Relaxed structures from a DFT study of interstitial Au in MgZn3Se4 (P-43m)

They can include metastable forms and reference structures, such as a clean host or a free molecule. Learned potentials proposed many of the starting structures, and made any amorphous part.

A periodic cell (AuMg6Se24Zn18, charge +3), relaxed in r2SCAN with forces of up to 0.11 eV/Å left:
49
Lattice="-5.7376 -5.7376 5.7376 -5.7376 5.7376 5.7376 -5.7376 0 -11.4751" pbc="T T T"
Se -7.235 1.442 -7.214
Zn -8.662 -2.663 -5.777
Zn -8.639 2.794 -5.769
Mg -5.759 0.033 -5.716
Se -10.248 -4.199 -4.251
Se -7.201 -1.47 -4.272
Se -10.001 1.437 -4.28
Se -12.987 4.193 -4.221
Zn -11.305 2.968 -2.971
Zn -8.554 0.023 -2.893
Zn -2.851 -0.042 -2.881
Zn -11.623 -2.712 -2.697
Se -12.972 1.505 -1.61
Se -7.171 -4.243 -1.475
Se -9.934 -1.474 -1.502
Se -4.267 -1.463 -1.475
Se -7.194 1.527 -1.517
Se -10.02 4.27 -1.415
Zn -8.567 -2.862 0.008
Mg -11.261 -0.029 0.017
Mg -5.739 0.014 -0.022
Zn -8.553 2.88 0.018
Au -13.911 0.541 0.512
Se -9.952 -4.286 1.437
Se -12.921 -1.58 1.481
Se -7.201 -1.461 1.462
Se -9.959 1.502 1.48
Se -4.262 1.467 1.461
Se -7.178 4.259 1.47
Zn -5.797 -2.907 2.837
Zn -2.891 -0.008 2.835
Zn -5.741 2.845 2.849
Zn -8.549 0.033 2.86
Zn -11.441 2.882 2.862
Zn -11.199 -2.985 3.023
Zn -14.283 -0.066 3.077
Se -4.344 -1.445 4.217
Se -7.233 -4.288 4.259
Se -9.928 -1.416 4.291
Se -7.194 1.49 4.275
Se -4.285 4.253 4.273
Zn -8.595 -2.891 5.733
Mg -11.481 -0.009 5.736
Mg -5.778 0.007 5.742
Zn -8.647 2.842 5.708
Mg -5.853 5.659 5.709
Se -7.226 -1.472 7.208
Se -10.033 1.469 7.199
Zn -8.692 -0.048 8.531

A periodic cell (AuMg6Se24Zn18, charge +1), relaxed in r2SCAN with forces of up to 0.19 eV/Å left:
49
Lattice="-5.7376 -5.7376 5.7376 -5.7376 5.7376 5.7376 -5.7376 0 -11.4751" pbc="T T T"
Se -7.226 1.424 -7.241
Zn -8.61 -2.751 -5.8
Zn -8.626 2.8 -5.794
Mg -5.756 0.027 -5.713
Se -10.271 -4.094 -4.261
Se -7.201 -1.47 -4.278
Se -10.005 1.469 -4.274
Zn -11.42 2.951 -2.955
Zn -5.74 -2.868 -2.874
Zn -8.565 0.031 -2.907
Zn -2.877 -0.013 -2.857
Zn -11.641 -2.663 -2.682
Zn -5.611 2.819 -2.724
Se -9.907 -1.468 -1.501
Se -4.288 -1.466 -1.472
Se -12.908 1.478 -1.549
Se -7.206 1.483 -1.46
Se -7.201 -4.224 -1.413
Se -10.034 4.236 -1.409
Mg -11.308 0 -0.066
Mg -5.744 -0.001 0.003
Mg -0.068 -0.003 -0.025
Zn -8.596 -2.85 0.074
Zn -8.565 2.86 0.052
Au -13.926 0.43 0.768
Se -12.74 -1.68 1.316
Se -10.003 -4.271 1.485
Se -1.502 -1.48 1.451
Se -7.207 -1.442 1.492
Se -9.992 1.483 1.489
Se -4.287 1.484 1.459
Se -7.204 4.276 1.493
Zn -2.899 -0.004 2.814
Zn -5.766 -2.868 2.871
Zn -8.584 0.023 2.88
Zn -5.747 2.861 2.877
Zn -14.577 0.182 3.168
Se -4.296 -1.441 4.237
Se -7.24 -4.253 4.259
Se -9.972 -1.423 4.307
Se -7.205 1.481 4.282
Mg -5.75 0.008 5.742
Zn -8.631 2.86 5.714
Zn -8.608 -2.872 5.755
Mg -11.488 -0.003 5.762
Se -7.247 -1.425 7.21
Se -10.042 1.501 7.198
Zn -8.67 0.026 8.564
Se -10.014 -1.459 10.009

A periodic cell (AuMg6Se24Zn18, charge -1), relaxed in r2SCAN:
49
Lattice="-5.7376 -5.7376 5.7376 -5.7376 5.7376 5.7376 -5.7376 0 -11.4751" pbc="T T T"
Zn -8.59 -0.011 -8.587
Se -10.003 -1.481 -7.2
Se -7.261 1.498 -7.154
Mg -5.742 0.001 -5.765
Zn -8.612 -2.963 -5.735
Mg -11.464 0.002 -5.721
Zn -8.598 3.026 -5.741
Se -7.205 -1.479 -4.286
Se -9.947 1.497 -4.33
Se -10.219 -4.008 -4.078
Zn -11.331 3.042 -3.048
Zn -2.791 -0.05 -2.861
Zn -8.616 -0.01 -2.895
Zn -11.631 -2.663 -2.688
Zn -14.408 0.055 -2.712
Zn -5.564 2.662 -2.697
Se -12.751 1.709 -1.656
Se -7.191 -4.254 -1.497
Se -4.239 -1.498 -1.493
Se -9.944 4.373 -1.547
Se -10.012 -1.371 -1.38
Se -7.212 1.373 -1.416
Zn -8.664 2.86 -0.091
Zn -8.619 -2.881 -0.021
Mg -5.734 -0.1 -0.001
Mg -17.073 0.045 -0.024
Au -14.347 -0.018 0.012
Mg -11.614 0.038 0.03
Se -1.454 -1.381 1.381
Se -4.254 1.377 1.412
Se -10.026 1.467 1.439
Se -7.248 4.222 1.374
Se -9.931 -4.358 1.464
Se -7.234 -1.499 1.484
Se -12.686 -1.686 1.683
Zn -14.287 0.056 2.698
Zn -5.901 2.667 2.691
Zn -11.463 2.87 2.844
Zn -5.748 -2.869 2.883
Zn -8.676 -0.045 2.852
Se -4.515 4.064 4.052
Se -7.182 -4.272 4.291
Se -7.273 1.385 4.267
Se -9.96 -1.513 4.352
Mg -11.474 0.002 5.732
Zn -8.59 2.862 5.749
Zn -8.545 -2.877 5.815
Se -10.021 1.488 7.221
Se -7.275 -1.354 7.268

A periodic cell (AuMg6Se24Zn18, charge -3), relaxed in r2SCAN with forces of up to 0.11 eV/Å left:
49
Lattice="-5.7376 -5.7376 5.7376 -5.7376 5.7376 5.7376 -5.7376 0 -11.4751" pbc="T T T"
Se -7.287 1.426 -7.371
Se -9.934 -1.529 -7.196
Mg -5.659 0.095 -5.935
Zn -8.703 2.665 -5.819
Mg -11.464 -5.73 -5.703
Zn -8.474 -3.033 -5.504
Se -7.196 -1.17 -4.393
Se -10.13 1.388 -4.3
Se -10.271 -4.135 -4.214
Zn -2.556 0.031 -2.993
Zn -11.61 -2.705 -2.853
Zn -5.596 2.651 -2.89
Zn -11.604 2.77 -2.888
Zn -8.657 0.034 -2.829
Se -3.986 -1.356 -1.682
Se -13.078 1.397 -1.555
Se -10.119 4.068 -1.493
Se -10.204 -1.261 -1.395
Se -7.108 1.342 -1.447
Se -6.727 -3.048 -0.962
Mg -5.833 -0.485 -0.15
Zn -8.444 2.899 -0.064
Zn -8.774 -2.549 0.124
Mg -11.766 0.172 0.33
Se -12.82 -1.993 1.285
Se -4.37 1.317 1.323
Se -9.826 -4.354 1.361
Se -9.797 1.516 1.409
Se -6.993 4.286 1.354
Se -7.282 -1.322 1.77
Au -13.221 1.267 2.199
Zn -11.389 3.01 2.571
Zn -2.952 -0.061 2.768
Zn -5.694 2.81 2.794
Zn -5.683 -2.837 2.851
Zn -8.66 0.13 3.048
Zn -13.545 -0.853 3.485
Se -7.127 -4.231 4.274
Se -10.061 -1.477 4.264
Se -7.147 1.527 4.333
Se -4.298 4.234 4.259
Mg -11.869 0.205 5.233
Zn -8.686 -2.919 5.696
Mg -5.765 -0.123 5.671
Zn -8.66 2.9 5.692
Se -7.367 -1.427 7.147
Se -10.13 1.45 7.055
Se -7.235 4.235 7.163
Zn -8.778 0.049 8.504

A periodic cell (AuMg6Se24Zn18, charge -2, net moment 1 μB), relaxed in r2SCAN with forces of up to 0.12 eV/Å left:
49
Lattice="-5.7376 -5.7376 5.7376 -5.7376 5.7376 5.7376 -5.7376 0 -11.4751" pbc="T T T"
Zn -8.578 -0.019 -8.602
Se -10.016 -1.443 -7.194
Se -7.258 1.483 -7.171
Mg -5.713 -0.014 -5.809
Zn -8.607 -2.944 -5.74
Mg -11.499 -0.011 -5.672
Zn -8.604 3.018 -5.743
Se -7.195 -1.443 -4.285
Se -4.117 1.304 -4.308
Se -9.954 1.486 -4.309
Se -10.308 -3.901 -4.137
Zn -11.239 3.13 -3.017
Zn -5.713 -2.841 -2.905
Zn -2.733 -0.087 -2.861
Zn -8.632 -0.015 -2.884
Zn -5.548 2.544 -2.769
Zn -11.706 -2.609 -2.719
Zn -14.491 0.12 -2.562
Se -12.639 1.843 -1.602
Se -9.815 4.458 -1.573
Se -7.158 -4.24 -1.511
Se -4.216 -1.496 -1.488
Se -10.036 -1.375 -1.384
Se -7.214 1.352 -1.408
Zn -8.653 2.875 -0.096
Zn -8.618 -2.888 -0.05
Mg -5.733 -0.118 -0.002
Mg -17.051 0.056 -0.044
Au -14.347 0.058 -0.003
Mg -11.641 0.057 0.036
Se -1.433 -1.379 1.38
Se -4.253 1.358 1.401
Se -10.026 1.476 1.435
Se -7.192 4.167 1.404
Se -7.257 -1.497 1.477
Se -12.619 -1.805 1.596
Zn -14.194 0.12 2.559
Zn -8.742 -0.088 2.849
Zn -5.926 2.542 2.762
Zn -5.761 -2.838 2.897
Se -4.597 3.924 4.143
Se -7.186 -4.261 4.292
Se -10.017 -1.572 4.326
Se -7.36 1.304 4.3
Mg -11.471 -0.005 5.735
Zn -8.549 -2.857 5.824
Zn -8.594 2.852 5.778
Se -10.051 1.502 7.243
Se -7.392 -1.28 7.309

A periodic cell (AuMg6Se24Zn18, net moment 1 μB), relaxed in r2SCAN:
49
Lattice="-5.7376 -5.7376 5.7376 -5.7376 5.7376 5.7376 -5.7376 0 -11.4751" pbc="T T T"
Zn -8.607 -0.008 -8.596
Se -7.244 1.481 -7.175
Mg -11.434 -5.703 -5.756
Mg -5.74 0.002 -5.752
Zn -8.611 -2.884 -5.738
Mg -11.468 0.004 -5.732
Zn -8.602 2.939 -5.741
Se -7.201 -1.472 -4.278
Se -9.964 1.481 -4.307
Se -10.155 -4.09 -4.136
Zn -11.346 3.011 -3.016
Zn -8.603 -0.009 -2.885
Zn -2.82 -0.042 -2.864
Zn -14.387 0.035 -2.815
Zn -11.611 -2.706 -2.72
Zn -5.569 2.694 -2.73
Se -12.809 1.633 -1.602
Se -7.19 -4.252 -1.491
Se -4.249 -1.484 -1.483
Se -9.966 4.328 -1.508
Se -10.001 -1.415 -1.421
Se -7.204 1.412 -1.442
Zn -8.636 2.857 -0.056
Zn -8.603 -2.875 -0.013
Mg -5.735 -0.066 -0.002
Au -14.347 -0.025 0.016
Mg -11.517 0.03 0.02
Se -1.469 -1.419 1.421
Se -4.264 1.414 1.435
Se -7.232 4.246 1.402
Se -9.945 -4.333 1.453
Se -7.223 -1.487 1.477
Se -10.009 1.476 1.457
Se -12.754 -1.619 1.624
Zn -5.892 2.703 2.723
Zn -14.304 0.034 2.802
Zn -5.752 -2.866 2.877
Zn -8.649 -0.037 2.852
Zn -11.459 2.876 2.853
Se -4.447 4.13 4.111
Se -7.204 -4.265 4.274
Se -9.974 -1.488 4.324
Se -4.273 -1.472 4.269
Se -7.259 1.41 4.273
Mg -11.474 0.008 5.732
Zn -8.603 2.865 5.739
Zn -8.574 -2.877 5.783
Se -7.247 -1.402 7.234
Se -10.021 1.489 7.215

A periodic cell (AuMg6Se24Zn18, charge +2, net moment 1 μB), relaxed in r2SCAN with forces of up to 0.12 eV/Å left:
49
Lattice="-5.7376 -5.7376 5.7376 -5.7376 5.7376 5.7376 -5.7376 0 -11.4751" pbc="T T T"
Se -7.237 1.439 -7.207
Zn -8.641 -2.671 -5.794
Zn -8.651 2.813 -5.775
Mg -5.753 0.023 -5.723
Se -7.197 -1.471 -4.271
Se -10.001 1.44 -4.281
Se -10.27 -4.206 -4.221
Zn -11.325 2.976 -2.982
Zn -8.56 0.023 -2.892
Zn -2.854 -0.035 -2.883
Zn -11.629 -2.705 -2.69
Zn -5.521 2.761 -2.718
Se -12.916 1.472 -1.593
Se -7.175 -4.253 -1.457
Se -9.926 -1.481 -1.495
Se -4.27 -1.464 -1.485
Se -7.192 1.496 -1.488
Se -10.009 4.254 -1.415
Mg -0.108 -0.049 -0.05
Zn -8.573 -2.876 0.028
Mg -11.283 -0.021 -0.013
Mg -5.729 -0.005 -0.01
Zn -8.555 2.853 0.038
Au -13.939 0.558 0.551
Se -9.977 -4.285 1.45
Se -12.889 -1.585 1.458
Se -7.202 -1.458 1.461
Se -9.972 1.485 1.486
Se -4.268 1.469 1.456
Se -7.184 4.265 1.466
Zn -5.778 -2.895 2.836
Zn -2.889 -0.003 2.829
Zn -8.558 0.018 2.865
Zn -11.452 2.868 2.864
Zn -5.738 2.855 2.85
Zn -14.273 -0.082 3.077
Se -7.236 -4.268 4.244
Se -4.328 -1.447 4.223
Se -9.949 -1.426 4.289
Se -7.195 1.491 4.267
Se -4.277 4.27 4.265
Zn -8.601 -2.888 5.735
Mg -11.469 -0.009 5.744
Mg -5.771 0.01 5.731
Zn -8.634 2.852 5.701
Se -7.221 -1.467 7.199
Se -10.024 1.481 7.189
Se -7.237 4.219 7.228
Zn -8.671 -0.022 8.527

A periodic cell (AuMg6Se24Zn18, charge +2, net moment 1 μB), relaxed in r2SCAN:
49
Lattice="-5.7376 -5.7376 5.7376 -5.7376 5.7376 5.7376 -5.7376 0 -11.4751" pbc="T T T"
Zn -8.509 -0.004 -8.577
Se -7.148 1.483 -7.218
Zn -8.63 -2.881 -5.786
Mg -5.731 -0.028 -5.766
Mg -11.352 0 -5.673
Zn -8.515 2.862 -5.739
Se -9.999 -4.264 -4.301
Se -7.25 -1.462 -4.331
Se -12.902 -1.442 -4.302
Se -9.945 1.517 -4.269
Se -12.854 4.277 -4.242
Zn -2.634 0.336 -3.13
Zn -11.449 -2.871 -2.901
Zn -14.266 -0.033 -2.858
Zn -8.609 -0.014 -2.902
Zn -11.43 2.841 -2.84
Se -7.285 -4.323 -1.483
Se -15.665 -1.462 -1.451
Se -10.013 -1.441 -1.516
Se -12.934 1.482 -1.485
Se -7.185 1.455 -1.514
Se -9.983 4.271 -1.486
Se -4.74 -1.55 -1.342
Zn -8.64 -2.831 -0.087
Zn -8.635 2.821 -0.101
Mg -17.172 -0.002 -0.028
Mg -11.468 0.008 -0.034
Mg -5.865 0.195 0.203
Se -10.029 -4.229 1.409
Se -4.108 1.46 1.432
Se -7.087 4.19 1.38
Se -12.898 -1.457 1.456
Se -7.25 -1.489 1.455
Se -10.008 1.489 1.458
Zn -11.671 2.766 2.749
Zn -8.669 -0.056 2.824
Zn -14.364 -0.043 2.79
Zn -11.472 -2.848 2.864
Zn -5.705 -2.771 2.859
Zn -5.458 2.837 2.858
Au -8.315 3.661 3.561
Se -4.235 -1.423 4.234
Se -7.122 1.407 4.179
Se -7.121 -4.209 4.252
Se -10.006 -1.476 4.273
Zn -8.539 -2.811 5.694
Mg -11.399 0.102 5.653
Zn -8.427 2.714 6.007
Se -10.003 1.457 7.255

A periodic cell (AuMg6Se24Zn18, charge +2, net moment 1 μB), relaxed in r2SCAN with forces of up to 0.12 eV/Å left:
49
Lattice="-5.7376 -5.7376 5.7376 -5.7376 5.7376 5.7376 -5.7376 0 -11.4751" pbc="T T T"
Se -7.199 -1.439 -9.993
Se -7.221 1.475 -7.104
Zn -8.631 -2.924 -5.764
Mg -5.589 -0.212 -5.829
Zn -8.711 3.086 -5.765
Au -7.101 1.479 -4.356
Se -10.037 -4.251 -4.257
Se -7.163 -1.567 -4.299
Se -9.989 1.474 -4.279
Se -12.935 -1.492 -4.228
Zn -8.626 -0.16 -2.861
Zn -11.497 2.882 -2.878
Zn -11.459 -2.859 -2.833
Zn -2.865 -0.08 -2.846
Se -9.893 4.197 -1.573
Se -4.257 -1.493 -1.452
Se -12.938 1.479 -1.499
Se -7.147 1.47 -1.521
Se -7.2 -4.251 -1.447
Se -10.019 -1.472 -1.428
Zn -8.573 -2.841 -0.005
Mg -5.676 -0.022 0.019
Mg -11.422 0.109 -0.027
Zn -8.579 2.864 -0.004
Se -10.035 -4.26 1.475
Se -7.194 -1.457 1.469
Se -12.903 -1.32 1.463
Se -9.937 1.478 1.483
Se -4.243 1.475 1.512
Se -7.188 4.263 1.452
Zn -5.734 -2.881 2.857
Zn -2.916 -0.068 2.901
Zn -8.535 0.022 2.885
Zn -14.337 0.089 2.868
Zn -11.42 2.82 2.902
Zn -5.744 2.859 2.874
Zn -11.355 -2.662 2.955
Se -7.249 -4.256 4.221
Se -4.291 -1.502 4.292
Se -7.168 1.489 4.308
Se -9.923 -1.384 4.353
Mg -5.789 -5.68 5.738
Mg -5.745 -0.043 5.741
Zn -8.574 -2.898 5.766
Mg -11.474 0.045 5.774
Zn -8.587 2.866 5.76
Se -9.988 1.491 7.214
Zn -8.593 0.018 8.581
Se -10.066 -1.379 9.969

A periodic cell (AuMg6Se24Zn18, charge +1), relaxed in r2SCAN:
49
Lattice="-5.7376 -5.7376 5.7376 -5.7376 5.7376 5.7376 -5.7376 0 -11.4751" pbc="T T T"
Se -7.335 1.39 -7.19
Zn -8.621 -2.999 -5.869
Mg -5.691 0.111 -5.783
Zn -8.594 2.981 -5.827
Mg -11.458 -0.065 -5.716
Se -6.927 -1.744 -4.545
Se -10.129 1.681 -4.382
Se -10.004 -4.304 -4.264
Se -4.287 1.405 -4.144
Zn -11.616 -3.02 -2.878
Au -8.651 -1.588 -2.889
Zn -8.588 0.848 -2.872
Zn -2.867 -0.045 -2.77
Zn -11.566 2.99 -2.845
Se -12.925 1.404 -1.576
Se -7.21 -4.303 -1.453
Se -4.278 -1.53 -1.447
Se -10.009 4.28 -1.45
Se -7.077 1.677 -1.335
Se -10.31 -1.755 -1.174
Mg -5.748 -0.069 0.001
Zn -8.598 -2.998 0.137
Mg -11.522 0.113 0.064
Zn -8.619 2.978 0.106
Se -12.941 -1.456 1.472
Se -7.193 -1.526 1.477
Se -1.522 -1.427 1.455
Se -9.888 1.399 1.479
Se -4.317 1.453 1.456
Se -7.195 4.311 1.536
Zn -2.969 -0.042 2.844
Zn -5.742 -2.932 2.875
Zn -11.38 -2.745 2.866
Zn -14.344 -0.033 2.88
Zn -8.503 -0.039 2.908
Zn -11.359 2.731 2.894
Zn -5.734 2.858 2.877
Se -7.218 -4.279 4.296
Se -4.29 -1.525 4.271
Se -9.949 -1.423 4.301
Se -7.152 1.452 4.3
Zn -8.625 -2.904 5.747
Zn -8.584 2.834 5.739
Mg -5.746 5.724 5.73
Mg -11.466 -0.011 5.764
Se -7.198 -1.53 7.199
Se -9.993 1.464 7.195
Zn -8.606 -0.043 8.52
Se -10.014 -1.423 9.953

A periodic cell (AuMg6Se24Zn18, charge +1), relaxed in r2SCAN with forces of up to 0.13 eV/Å left:
49
Lattice="-5.7376 -5.7376 5.7376 -5.7376 5.7376 5.7376 -5.7376 0 -11.4751" pbc="T T T"
Se -7.268 1.416 -7.235
Zn -8.641 -2.922 -5.819
Mg -5.717 0 -5.81
Zn -8.618 2.924 -5.848
Se -7.16 -1.545 -4.384
Se -10.107 1.569 -4.411
Se -9.996 -4.299 -4.297
Se -4.29 1.306 -4.159
Zn -8.426 0.238 -3.497
Zn -11.597 -2.995 -3.03
Zn -5.76 -2.866 -2.8
Zn -11.518 2.893 -2.842
Zn -2.865 -0.089 -2.747
Se -7.24 -4.29 -1.458
Se -12.946 1.428 -1.507
Se -10.01 4.234 -1.471
Se -4.307 -1.51 -1.397
Se -7.107 1.603 -1.36
Se -10.407 -1.919 -1.147
Au -8.621 -0.318 -1.12
Zn -8.605 -3.067 0.145
Mg -11.579 0 0.07
Mg -5.732 -0.04 0.08
Zn -8.656 2.923 0.091
Se -13.036 -1.498 1.507
Se -7.255 -1.519 1.525
Se -10.061 1.468 1.503
Se -4.285 1.458 1.495
Se -7.224 4.274 1.518
Zn -11.387 -2.802 2.728
Zn -5.753 -2.946 2.892
Zn -2.916 -0.053 2.851
Zn -14.383 -0.014 2.898
Zn -8.652 -0.01 2.901
Zn -5.76 2.845 2.873
Se -4.301 -1.508 4.249
Se -7.229 -4.295 4.307
Se -10.046 -1.492 4.274
Se -7.245 1.463 4.26
Zn -8.649 -2.904 5.733
Mg -11.514 -0.028 5.745
Mg -5.786 -0.041 5.675
Mg -5.75 5.703 5.741
Zn -8.626 2.825 5.766
Se -7.245 -1.477 7.166
Se -10.039 1.439 7.197
Se -7.231 4.249 7.203
Zn -8.631 -0.013 8.569
Se -10.035 -1.448 9.956

A periodic cell (AuMg6Se24Zn18, charge +2, net moment 1 μB), relaxed in r2SCAN:
49
Lattice="-5.7376 -5.7376 5.7376 -5.7376 5.7376 5.7376 -5.7376 0 -11.4751" pbc="T T T"
Se -7.21 -1.47 -9.993
Zn -8.61 -0.05 -8.564
Se -10.012 -1.489 -7.18
Se -7.241 1.45 -7.183
Se -9.993 4.257 -7.166
Zn -8.638 -2.897 -5.73
Mg -11.479 -0.04 -5.716
Mg -5.824 -0.001 -5.685
Zn -8.621 2.834 -5.715
Se -10.071 -4.263 -4.277
Se -9.997 1.418 -4.26
Se -12.94 -1.488 -4.239
Se -7.249 -1.521 -4.226
Se -4.303 1.443 -4.226
Zn -11.596 2.707 -2.999
Zn -11.513 -2.895 -2.825
Zn -14.315 -0.061 -2.836
Zn -8.644 -0.05 -2.833
Zn -5.76 2.877 -2.837
Zn -2.932 0.047 -2.728
Se -7.294 -4.163 -1.532
Se -7.209 1.426 -1.478
Se -10.162 4.219 -1.504
Se -10.052 -1.48 -1.44
Se -4.293 -1.495 -1.387
Se -12.963 1.452 -1.435
Au -7.967 5.173 -0.348
Zn -8.739 2.654 -0.093
Mg -11.519 -0.028 0.014
Mg -5.776 -0.009 0.049
Zn -8.69 -2.811 0.079
Se -12.967 -1.502 1.489
Se -7.203 -1.504 1.498
Se -10.008 1.402 1.515
Se -4.23 1.413 1.466
Se -7.26 4.152 1.743
Zn -14.423 -0.026 2.718
Zn -11.342 2.97 2.777
Zn -5.738 -2.871 2.906
Zn -8.545 -0.056 2.912
Zn -5.539 2.692 3.007
Se -7.2 -4.259 4.297
Se -9.976 -1.507 4.278
Se -7.208 1.456 4.299
Mg -11.195 0.217 5.598
Mg -5.76 5.716 5.738
Zn -8.577 -2.881 5.788
Zn -8.575 2.863 5.785
Se -9.952 1.488 7.294

A periodic cell (AuMg6Se24Zn18, charge +2, net moment 1 μB), relaxed in r2SCAN:
49
Lattice="-5.7376 -5.7376 5.7376 -5.7376 5.7376 5.7376 -5.7376 0 -11.4751" pbc="T T T"
Mg -5.776 0.041 -11.395
Se -7.238 -1.437 -9.937
Se -10.061 -1.485 -7.135
Se -7.242 1.443 -7.045
Mg -5.521 -0.12 -5.786
Zn -8.672 -2.858 -5.7
Zn -8.862 2.939 -5.738
Au -7.177 1.446 -4.264
Se -10.012 -4.259 -4.18
Se -7.191 -1.429 -4.241
Se -10.182 1.445 -4.214
Se -12.965 -1.516 -4.143
Zn -11.47 -2.874 -2.774
Zn -8.798 -0.09 -2.786
Zn -2.772 -0.053 -2.823
Zn -14.358 0.015 -2.823
Zn -11.6 2.873 -2.805
Se -7.14 -4.262 -1.492
Se -4.201 -1.475 -1.452
Se -7.154 1.458 -1.503
Se -9.94 4.174 -1.537
Se -10.016 -1.528 -1.352
Se -12.991 1.471 -1.379
Zn -8.465 -2.869 0.018
Mg -11.466 0.022 0.024
Mg -5.642 -0.036 0.021
Zn -8.591 2.874 0.016
Se -7.165 4.243 1.45
Se -9.856 -4.302 1.463
Se -12.93 -1.492 1.509
Se -7.156 -1.442 1.486
Se -9.973 1.467 1.469
Se -4.246 1.468 1.528
Zn -5.73 -2.881 2.892
Zn -11.204 -2.798 2.921
Zn -2.952 -0.068 2.942
Zn -14.338 0.02 2.924
Zn -8.542 0.032 2.878
Zn -5.75 2.848 2.885
Zn -11.377 2.884 2.904
Se -7.194 -4.258 4.296
Se -9.897 -1.423 4.337
Se -7.196 1.487 4.308
Se -4.357 4.33 4.282
Zn -8.563 -2.901 5.8
Mg -5.847 -0.07 5.771
Mg -11.44 0.016 5.763
Zn -8.591 2.86 5.788
Se -9.993 1.478 7.245

A periodic cell (AuMg6Se24Zn18, charge +1), relaxed in r2SCAN with forces of up to 0.17 eV/Å left:
49
Lattice="-5.7376 -5.7376 5.7376 -5.7376 5.7376 5.7376 -5.7376 0 -11.4751" pbc="T T T"
Se -7.315 1.282 -7.093
Zn -8.598 -2.8 -5.722
Mg -5.71 -0.1 -5.664
Zn -8.601 2.934 -5.728
Se -9.876 -4.467 -4.37
Se -9.97 1.496 -4.262
Se -12.946 4.237 -4.255
Se -7.219 -1.49 -4.198
Se -4.268 1.418 -4.239
Zn -11.456 -3.688 -2.865
Zn -8.471 0.121 -2.85
Zn -11.462 2.865 -2.861
Zn -5.728 -2.865 -2.804
Au -11.514 -1.26 -2.816
Zn -2.866 -0.04 -2.842
Se -7.197 -4.311 -1.465
Se -9.989 4.241 -1.454
Se -4.275 -1.457 -1.435
Se -12.952 1.5 -1.449
Se -7.116 1.555 -1.437
Se -9.701 -1.237 -1.193
Mg -5.751 -0.009 0.02
Zn -8.579 2.868 0.032
Zn -8.515 -3.02 0.114
Mg -11.46 0.096 0.082
Se -12.868 -1.5 1.449
Se -7.226 -1.459 1.493
Se -4.268 1.421 1.501
Se -9.99 1.533 1.531
Se -7.193 4.289 1.474
Zn -5.738 2.871 2.83
Zn -11.4 -2.844 2.872
Zn -5.799 -2.841 2.897
Zn -14.252 -0.126 2.908
Zn -2.94 -0.128 2.863
Zn -8.604 0.021 2.883
Se -7.212 1.532 4.232
Se -7.2 -4.303 4.281
Se -9.98 -1.458 4.276
Se -4.332 -1.494 4.321
Zn -8.691 -3.005 5.677
Mg -5.737 0.105 5.69
Zn -8.617 2.865 5.736
Mg -5.761 5.63 5.681
Mg -11.45 -0.007 5.753
Se -7.502 -1.226 6.965
Se -10.085 1.559 7.209
Zn -8.733 0.132 8.629
Se -9.98 -1.495 9.96

A periodic cell (AuMg6Se24Zn18, charge +1), relaxed in r2SCAN with forces of up to 0.15 eV/Å left:
49
Lattice="-5.7376 -5.7376 5.7376 -5.7376 5.7376 5.7376 -5.7376 0 -11.4751" pbc="T T T"
Zn -8.573 -0.055 -8.612
Se -9.968 -1.457 -7.171
Se -7.153 1.401 -7.223
Zn -8.696 2.676 -5.886
Mg -5.709 -0.106 -5.778
Zn -8.582 -2.877 -5.737
Mg -11.462 -0.012 -5.727
Se -9.99 -4.253 -4.27
Se -7.18 -1.498 -4.255
Se -4.194 1.331 -4.319
Se -12.894 4.267 -4.27
Se -12.883 -1.486 -4.227
Se -9.978 1.43 -4.246
Zn -6.012 2.267 -3.122
Zn -11.451 -2.888 -2.855
Zn -8.653 -0.124 -2.87
Zn -14.264 0.021 -2.864
Zn -11.448 2.868 -2.888
Zn -2.8 -0.1 -2.843
Se -4.22 -1.507 -1.454
Se -15.658 -1.442 -1.467
Se -12.892 1.501 -1.466
Se -9.947 4.234 -1.503
Se -7.181 -4.259 -1.442
Se -10.016 -1.525 -1.424
Se -7.278 1.312 -1.399
Zn -8.578 -2.854 0.033
Mg -5.67 -0.068 0.03
Mg -17.161 -0.018 0.009
Mg -11.427 0.038 -0.028
Zn -8.56 2.906 -0.01
Se -13.06 -1.427 1.349
Se -7.129 4.258 1.438
Se -7.171 -1.484 1.506
Se -4.225 1.435 1.477
Se -9.95 1.499 1.48
Zn -5.618 2.932 2.844
Zn -5.682 -2.843 2.922
Au -11.155 -1.104 2.894
Zn -14.37 0.054 2.895
Zn -8.376 0.154 2.852
Zn -11.448 2.871 2.893
Se -7.145 -4.323 4.241
Se -7.044 1.593 4.286
Se -9.524 -1.139 4.649
Zn -8.455 -3.031 5.814
Mg -11.416 0.099 5.831
Zn -8.55 2.852 5.763
Se -9.941 1.535 7.29

A periodic cell (AuMg6Se24Zn18, charge +1), relaxed in r2SCAN with forces of up to 0.11 eV/Å left:
49
Lattice="-5.7376 -5.7376 5.7376 -5.7376 5.7376 5.7376 -5.7376 0 -11.4751" pbc="T T T"
Se -7.231 1.445 -7.209
Zn -8.624 2.825 -5.755
Zn -8.685 -2.731 -5.748
Mg -5.742 0.016 -5.738
Se -7.195 -1.47 -4.286
Se -10.003 1.449 -4.278
Se -10.258 -4.192 -4.172
Zn -11.371 2.979 -2.97
Zn -8.561 0.017 -2.897
Zn -2.866 -0.039 -2.878
Zn -11.62 -2.691 -2.698
Zn -5.582 2.795 -2.75
Se -12.877 1.467 -1.609
Se -7.183 -4.263 -1.46
Se -15.739 -1.458 -1.462
Se -9.916 -1.48 -1.483
Se -4.278 -1.479 -1.481
Se -7.185 1.47 -1.475
Se -9.996 4.248 -1.421
Zn -8.57 -2.89 0.03
Mg -11.319 -0.018 -0.044
Mg -5.725 -0.01 -0.004
Mg -0.053 0.002 -0.027
Zn -8.558 2.842 0.029
Au -13.932 0.526 0.526
Se -9.986 -4.289 1.459
Se -12.86 -1.599 1.465
Se -7.196 -1.462 1.464
Se -9.977 1.47 1.479
Se -4.274 1.471 1.462
Se -7.186 4.266 1.468
Zn -2.876 -0.002 2.829
Zn -5.762 -2.888 2.853
Zn -8.572 0.002 2.864
Zn -11.468 2.856 2.851
Zn -5.734 2.861 2.868
Zn -14.368 -0.007 3.016
Se -7.228 -4.278 4.24
Se -4.305 -1.446 4.227
Se -9.956 -1.44 4.3
Se -7.199 1.478 4.266
Zn -8.596 -2.905 5.738
Mg -11.471 -0.006 5.741
Mg -5.754 0.01 5.729
Zn -8.623 2.85 5.715
Se -7.227 -1.459 7.181
Se -10.027 1.481 7.191
Se -7.225 4.256 7.185
Zn -8.641 -0.004 8.543
